{"formula": "Cu diffusion along the coincidence interface of Ru(0001) with N-terminated wurtzite AlN(000-1)", "case": "4:3 lattice match, 30° rotation, strains of 0.5% and 0.5% in AlN", "xc": "r2SCAN", "remark": "this method missed its lab check; an idealized interface", "Q along [2-1-10] (formation + migration) [eV]": 2.96, "Q along [01-10] (formation + migration) [eV]": 2.96, "activation energy difference relative to bulk diffusion, along the easiest direction [eV]": -1.78, "minimum Q_gb plus segregation energy, relative to lattice diffusion [eV]": -2.42}
{"formula": "H migration along the fcc Au Σ11 (113)[1-10] symmetric tilt GB", "xc": "RPBE", "remark": "the same calculation in r2SCAN missed its lab check", "Q along [1-10] (formation + migration) [eV]": 0.19, "Q along [33-2] (formation + migration) [eV]": 0.22, "activation energy difference relative to bulk diffusion, along the easiest direction [eV]": 0.04, "minimum Q_gb plus segregation energy, relative to lattice diffusion [eV]": -0.17}
{"formula": "Ti diffusion along the coincidence interface of Ru(0001) with Ta-terminated WC-type TaN(0001)", "case": "matched at 16:13 surface cells, rotated by 13.9°, TaN strained by 2.2% and 2.2%", "xc": "RPBE", "remark": "the same calculation in r2SCAN missed its lab check; an idealized interface", "Q along [2-1-10] (formation + migration) [eV]": 3.48, "Q along [01-10] (formation + migration) [eV]": 3.48, "activation energy difference relative to bulk diffusion, along the easiest direction [eV]": -1.25, "minimum Q_gb plus segregation energy, relative to lattice diffusion [eV]": -1.45}
{"formula": "Bi diffusion along the Σ5(310)[001] STGB in fcc Rh", "xc": "RPBE", "remark": "the same calculation in r2SCAN missed its lab check", "Q along [001] (formation + migration) [eV]": 2.00, "Q along [1-30] (formation + migration) [eV]": 2.10}
{"formula": "molybdenum diffusing through bulk copper", "xc": "RPBE", "remark": "the same calculation in r2SCAN missed its lab check", "Q (formation + migration) [eV]": 1.88}
{"formula": "C diffusion along the coincidence interface of Ir(111) with N-terminated wurtzite AlN(000-1)", "case": "4:3 lattice match, 30° rotation, strains of 1% and 1% in AlN", "xc": "RPBE", "remark": "the same calculation in r2SCAN missed its lab check; an idealized interface", "Q along [-101] (formation + migration) [eV]": 0.88, "Q along [1-21] (formation + migration) [eV]": 0.88, "activation energy difference relative to bulk diffusion, along the easiest direction [eV]": -0.61, "minimum Q_gb plus segregation energy, relative to lattice diffusion [eV]": -2.06}
{"formula": "Sn diffusion along the (11-22)[1-100] symmetric tilt grain boundary in hcp Ru", "xc": "RPBE", "remark": "the same calculation in r2SCAN missed its lab check", "Q along [1-100] (formation + migration) [eV]": 3.76, "Q along [11-2-3] (formation + migration) [eV]": 3.37, "activation energy difference relative to bulk diffusion, along the easiest direction [eV]": -1.07, "minimum Q_gb plus segregation energy, relative to lattice diffusion [eV]": -1.60}
{"formula": "N diffusion along the Σ5(310)[001] STGB in fcc Ir", "xc": "RPBE", "remark": "the same calculation in r2SCAN missed its lab check", "Q along [001] (formation + migration) [eV]": 0.82, "Q along [1-30] (formation + migration) [eV]": 0.88, "activation energy difference relative to bulk diffusion, along the easiest direction [eV]": -1.19, "minimum Q_gb plus segregation energy, relative to lattice diffusion [eV]": -2.61}
{"formula": "Ta diffusion along the coincidence interface of Rh(111) with O-terminated α-quartz SiO2(0001)", "case": "13:4 lattice match, 13.9° rotation, strains of -1.5% and -1.5% in SiO2", "xc": "PBEsol", "remark": "the same calculation in r2SCAN missed its lab check; an idealized interface; metastable, as the host can rebuild around the defect", "Q along [-101] (formation + migration) [eV]": 3.49, "Q along [1-21] (formation + migration) [eV]": 3.49, "activation energy difference relative to bulk diffusion, along the easiest direction [eV]": -0.57, "minimum Q_gb plus segregation energy, relative to lattice diffusion [eV]": -2.82}
{"formula": "C diffusion in bulk W", "xc": "r2SCAN", "remark": "this method missed its lab check", "Q (formation + migration) [eV]": 1.61}
{"formula": "F diffusion along the coincidence interface of Rh(111) with β-Si3N4(0001)", "case": "matched at 25:3 surface cells, rotated by 30°, Si3N4 strained by 2% and 2%", "xc": "RPBE", "remark": "the same calculation in r2SCAN missed its lab check; an idealized interface; metastable, as the host can rebuild around the defect", "Q along [-101] (formation + migration) [eV]": 2.11, "Q along [1-21] (formation + migration) [eV]": 2.11, "activation energy difference relative to bulk diffusion, along the easiest direction [eV]": -0.21, "minimum Q_gb plus segregation energy, relative to lattice diffusion [eV]": -3.40}
{"formula": "diffusion of sulfur along the Σ3 (112)[1-10] symmetrical tilt grain boundary in body-centered cubic molybdenum", "xc": "PBEsol", "remark": "the same calculation in r2SCAN missed its lab check", "Q along [1-10] (formation + migration) [eV]": 2.42, "Q along [11-1] (formation + migration) [eV]": 2.49, "activation energy difference relative to bulk diffusion, along the easiest direction [eV]": -0.69, "minimum Q_gb plus segregation energy, relative to lattice diffusion [eV]": -1.22}
{"formula": "Ti diffusion along the coincidence interface of Ru(0001) with N-terminated TiN(111)", "case": "16:13 lattice match, 13.9° rotation, strains of 0.3% and 0.3% in TiN", "xc": "r2SCAN", "remark": "this method missed its lab check; an idealized interface", "Q along [2-1-10] (formation + migration) [eV]": 3.59, "Q along [01-10] (formation + migration) [eV]": 3.59, "activation energy difference relative to bulk diffusion, along the easiest direction [eV]": -1.47, "minimum Q_gb plus segregation energy, relative to lattice diffusion [eV]": -3.64}
{"formula": "aluminum interfacial diffusion at the coincidence-lattice interface of Cu(111) against Mo(110)", "case": "CSL-type match of 10:8 surface cells, in-plane rotation 5.3°, Mo strain 0.3% and -1.7%", "xc": "RPBE", "remark": "the same calculation in r2SCAN missed its lab check; an idealized interface", "Q along [-101] (formation + migration) [eV]": 1.66, "Q along [1-21] (formation + migration) [eV]": 1.59, "activation energy difference relative to bulk diffusion, along the easiest direction [eV]": -0.04, "minimum Q_gb plus segregation energy, relative to lattice diffusion [eV]": -0.33}
{"formula": "H diffusion along the coincidence interface of Mo(110) with Si-terminated 3C-SiC(111)", "case": "6:5 lattice match, 19.5° rotation, strains of 2.3% and 0.2% in SiC", "xc": "RPBE", "remark": "the same calculation in r2SCAN missed its lab check; an idealized interface", "Q along [-111] (formation + migration) [eV]": 0.46, "Q along [1-12] (formation + migration) [eV]": 0.46, "activation energy difference relative to bulk diffusion, along the easiest direction [eV]": 0.30, "minimum Q_gb plus segregation energy, relative to lattice diffusion [eV]": -0.41}